First-principles data

Sn$_2$PbGe$_3$Se$_6$, free-standing 2D crystal | PBE+SOC (remark: doubtful: it includes the strain energy of another functional's geometry) | ΔE$_{mix}$ vs. isostructural 2D SnGeSe$_2$ and 2D PbGeSe$_2$: -0.268 meV/atom